r2SCAN+rVV10 run on C4H8N2O2S in P-1 finished: ratio of bulk modulus to shear modulus = 3.10, longitudinal sound velocity = 3.60 km s⁻¹, vt = 1.71 km s⁻¹, Debye sound velocity vD = 1.92 km s⁻¹, ΘD = 274 K, minimal lattice thermal conductivity (k_min) = 0.89 W/(m·K)
r2SCAN+rVV10 run on I6PaSn in C2/m finished: mean Bader atomic volume of protactinium = 22.5 Å³, mean Bader atomic volume of tin = 24.7 Å³, mean Bader atomic volume of iodine = 50.1 Å³
r2SCAN run on GaRu2Ti in P4/mmm finished: optical dielectric constant (real part, 633 nm) = 22, ε″(633 nm) = 20
r2SCAN run on AlAu2Ni in P4mm finished: elastic constant C11 = 176 GPa, elastic constant C12 = 153 GPa, elastic constant C13 = 151 GPa, elastic constant C33 = 182 GPa, elastic constant C44 = 61.7 GPa, elastic constant C66 = 62.0 GPa
r2SCAN run on MgO4RhSc in Imma finished: rate of change of the band gap with pressure = 9.9 meV/GPa, calculated band-gap deformation potential dE_g/d ln V = -1.62 eV, calculated rate of change of the minimum vertical gap with the natural logarithm of volume = -1.62 eV, bulk modulus = 163 GPa
r2SCAN run on BLa2Pt6Sb in Cm finished: average volume per atom = 19.8 Å3/atom
r2SCAN run on LaGe in Cmcm (remark: metallic, and in good metals electrons carry most of the heat) finished: κe (Wiedemann–Franz, 300 K) = 11 W/(m·K), ratio of bulk modulus to shear modulus = 1.82, longitudinal sound velocity = 4.15 km s⁻¹, vt = 2.34 km s⁻¹, Debye sound velocity vD = 2.60 km s⁻¹, ΘD = 258 K, minimal lattice thermal conductivity (k_min) = 0.55 W/(m·K)
r2SCAN+rVV10 shifted to the HSE06 gap run on AlBiGa2Se6 in C2/c finished: n(0) = 2.65, optical dielectric constant = 7.04, index of refraction at 589 nm = 2.94, static electronic birefringence = 0.240, double refraction for 589 nm light = 0.392, direct absorption edge (α = 1 μm⁻¹) = 2.37 eV
r2SCAN run on Cr2GaNa3Se6 in C2/m finished: mean net atomic charge of Na from Bader analysis = 0.85 e, mean net atomic charge of Ga from Bader analysis = 1.17 e, mean net atomic charge of Cr from Bader analysis = 1.30 e, mean net atomic charge of Se from Bader analysis = -1.05 e
r2SCAN+U run on Li2O6TiV2 in P-1 finished: convex hull distance ΔE_hull = 43 meV per atom, calculated density = 3.96 g/cm³
r2SCAN run on Cs2Cr2O7 in P-1 finished: formation energy = -2.04 eV/atom [lab value: Cs2Cr2O7 (phase not stated): formation enthalpy = -499.24 kcal/mol (298 K)]
r2SCAN run on LaAgW2O8 in P-1 finished: elastic constant C24 = 18.1 GPa, elastic constant C25 = -18.8 GPa, elastic constant C26 = -14.2 GPa, elastic constant C34 = 7.4 GPa, elastic constant C35 = -8.6 GPa, elastic constant C36 = -5.3 GPa
r2SCAN+U shifted to the HSE06 gap run on Ca4MgNi3O24Si8 in C2 finished: 589 nm refractive index for polarization 35° off the c-axis = 1.70, refractive index for 589 nm light polarised parallel to the b-axis = 1.72, index of refraction at 589 nm along a principal axis tilted 51° from a = 1.73
r2SCAN run on BaF (barium monofluoride) in R-3m finished: perceptual lightness L* = 82, a* value = -12, color parameter b* = 16, chroma in the CIE L*a*b* colour space = 20
HSE06 run on CdI8Li6 in Fm-3m finished: calculated minimum direct band gap = 3.25 eV, calculated E_gap with SO coupling = 2.96 eV, calculated minimum direct band gap with spin-orbit coupling = 2.96 eV
r2SCAN run on RuTaV in I4mm finished: bare conduction-electron plasma energy Ep = 4.21 eV, minimum unscreened plasma energy over polarizations = 3.35 eV, energy of the lowest plasmon mode = 10.58 eV, solar absorptance of an opaque sample = 38 %, luminous transmittance of a 10 nm thick film = 12 %, hyperbolic bandwidth = 0.00 eV